Q: What does r2SCAN+rVV10 give for TiNb$_3$Co$_7$Cu (space group No. 8)?
A: The average DOS within approximately ±0.4 eV of the Fermi level is 1.284 states/eV per atom.

Q: What does HSE06+D3(BJ) give for Ti$_2$Pd$_3$Te$_8$Se$_2$ (space group No. 156)?
A: The average DOS within approximately ±0.4 eV of the Fermi level is 0.429 states/eV per atom.

Task: estimate the r²SCAN result for an aluminum-on-platinum substitution in PtSi$_2$ (space group No. 225) (1 in every 16 substituted).
Answer: average DOS within approximately ±0.4 eV of the Fermi level 0.266 states/eV per atom

Task: estimate the rVV10 result for ZrSnS$_2$Te$_2$ (space group No. 156).
Answer: average DOS within approximately ±0.4 eV of the Fermi level 0.440 states/eV per atom

Task: estimate the LDA result for a neutral interstitial oxygen atom in Sc$_2$InHf$_2$N$_5$ (space group No. 12) (30-site supercell).
Answer: average DOS within approximately ±0.4 eV of the Fermi level 0.192 states/eV per atom

Task: estimate the MVS result for CoPtNi3Al5 (space group P4mm).
Answer: average DOS within approximately ±0.4 eV of the Fermi level 0.455 states/eV per atom

Task: estimate the GGA-PBEsol result for a neutral vacancy on the tungsten sublattice (4-fold site) in W$_3$B$_2$ (space group No. 127) (30-site supercell).
Answer: average DOS within approximately ±0.4 eV of the Fermi level 0.408 states/eV per atom

Q: What does vdW-DF2 give for a neutral vacancy on the copper sublattice in CuNi$_3$Sn$_2$Sb (space group No. 8) (35-site supercell)?
A: The average DOS within approximately ±0.4 eV of the Fermi level is 0.474 states/eV per atom.

Task: estimate the r²SCAN result for a neutral vacancy on the sulfur sublattice in Ti$_4$SiC$_2$S (space group No. 187) (32-site supercell).
Answer: average DOS within approximately ±0.4 eV of the Fermi level 0.415 states/eV per atom

Q: What does r2SCAN+rVV10 give for A15 V$_3$Ir?
A: The average DOS within approximately ±0.4 eV of the Fermi level is 0.719 states/eV per atom.

Q: What does N12 give for a chromium-on-niobium substitution in 211 MAX phase Nb$_2$AlC (1 in every 16 substituted)?
A: The average DOS within approximately ±0.4 eV of the Fermi level is 0.414 states/eV per atom.

Q: What does GGA-PBEsol give for Mg substituting for Zr in ZrS (space group P4/nmm) (1 in 16)?
A: The average DOS within approximately ±0.4 eV of the Fermi level is 0.560 states/eV per atom.